{"compound": "Si(100)-(2×1) with the dangling bond of each dimer atom saturated by H", "system": "band of the Si-H stretch of SiH bonded to three Si (6 modes per cell) at the reacting site before the step Si-H* + Ru(EtCp)(dmpd) → Si-Ru(EtCp)* + Hdmpd (dmpd = 2,4-dimethylpentadienyl), 1.2 nm² per periodic cell", "method": "PBEsol", "remark": "not checked against measurements; rough, from few k-points", "infrared intensity (per cell, summed over both in-plane directions) [km/mol]": 110}
{"compound": "SiO2(101) (α-cristobalite, 4.9 single silanols/nm²)", "system": "band of the symmetric C-H stretch of CH3 bonded to N (5 modes per cell) at the reacting site after the step Hf-O-H* + Zr(NMe2)4 → Hf-O-Zr(NMe2)3* + HNMe2 (earlier: HfCl4 binds at O-H and loses Cl as HCl, then H2O replaces the grafted group's Cl with OH, releasing HCl (three times)), 1.6 nm² per periodic cell", "method": "r2SCAN+rVV10", "remark": "not checked against measurements; the product may have lower forms", "infrared intensity (per cell, field normal to the surface) [km/mol]": 160}
{"compound": "(2×2)-O/Ir(111), 0.25 ML in fcc hollow sites", "system": "band of the antisymmetric Ir-O stretch of O bonded to two Ir and Ru (one mode per cell) at the reacting site after the step RuCp2 → Ru(C5H5)* + C5H5*, 1.0 nm² per periodic cell", "method": "PBEsol", "remark": "not checked against measurements; the product may have lower forms", "infrared intensity (per cell, field normal to the surface) [km/mol]": 0.0}
{"compound": "β-Si3N4(0001) surface terminated with 6.0 NH2 and 6.0 NH per nm²", "system": "band of the antisymmetric N-H stretch of hydrogen-bonded NH2 bonded to Si (one mode per cell) at the reacting site after the step N-H* + Ru(EtCp)(dmpd) → N-Ru(EtCp)* + Hdmpd (dmpd = 2,4-dimethylpentadienyl), 1.5 nm² per periodic cell", "method": "rev-vdW-DF2", "remark": "not checked against measurements; the product may have lower forms", "infrared intensity (per cell, field normal to the surface) [km/mol]": 15}